{"compound": "As2Ge3S3Te3", "space_group": "R3m", "system": "on the lattice of Sc2Ge3S3Te3", "method": "rVV10", "theoretical band gap [eV]": 0.00}